| Crystal | Space group | Case | Functional | Remark | Result |
|---|---|---|---|---|---|
| ZnRuZrHf | I4/mmm | - | PET-MAD-S 1.6 (machine-learned potential) | - | softest optical mode frequency at q = 0 (negative if unstable) 82.22 cm⁻¹ |
| Nb4Zr | R-3m | - | DFT-PBEsol | - | softest optical mode frequency at q = 0 (negative if unstable) 115.7 cm⁻¹ |
| PtCa2H4 | I4/mmm | - | PET-OMat-S (machine-learned potential) | - | softest optical mode frequency at q = 0 (negative if unstable) 117.8 cm⁻¹ |
| MnO | P42/mmc | - | DFT-r2SCAN | not the ground state | softest optical mode frequency at q = 0 (negative if unstable) 206.2 cm⁻¹ |
| B5PAsSb3 | R3m | -0.75% biaxial strain in the (10-10) plane | DFT-PBEsol | - | softest optical mode frequency at q = 0 (negative if unstable) 69.55 cm⁻¹ |
| ZnSc3N | Pm-3m | - | PET-OMAD-S (machine-learned potential) | - | softest optical mode frequency at q = 0 (negative if unstable) 141.9 cm⁻¹ |
| BiKSe2 | R3m | at 1.5 GPa | DFT-PBEsol | - | softest optical mode frequency at q = 0 (negative if unstable) 73.37 cm⁻¹; average high-frequency dielectric constant 9.341; direction-averaged n(0) 3.056 |
| SnBa3O4 | I4/mmm | - | HISS | - | softest optical mode frequency at q = 0 (negative if unstable) -466.0 cm⁻¹ |
| CuRuTa2 | Cmmm | - | DFT-PBEsol | - | softest optical mode frequency at q = 0 (negative if unstable) 89.26 cm⁻¹ |
| InNiPdCd | F-43m | - | SevenNet-l3i5 (machine-learned potential) | - | softest optical mode frequency at q = 0 (negative if unstable) 103.6 cm⁻¹ |
| InPdNb3Hf | P1 | - | DFT-r2SCAN | - | softest optical mode frequency at q = 0 (negative if unstable) 54.45 cm⁻¹ |
| LaH2I | P-3m1 | - | DFT (LDA) | - | softest optical mode frequency at q = 0 (negative if unstable) 34.62 cm⁻¹; average high-frequency dielectric constant 6.130; direction-averaged n(0) 2.476; signed birefringence (nε − nω) -0.197 |
| NiAs-type AlP | P63/mmc | at 8 GPa | DFT-HSE06 | - | softest optical mode frequency at q = 0 (negative if unstable) 221.1 cm⁻¹ |
| AlGa2NAs2 | Imm2 | - | DFT (LDA) | - | softest optical mode frequency at q = 0 (negative if unstable) 65.80 cm⁻¹ |
| NiMn3 | Pm-3m | - | PET-OMat-S (machine-learned potential) | - | softest optical mode frequency at q = 0 (negative if unstable) 172.8 cm⁻¹ |
| Ga2S2Te | Cc | -3% uniaxial strain along [100] | DFT-PBEsol | - | softest optical mode frequency at q = 0 (negative if unstable) 49.16 cm⁻¹ |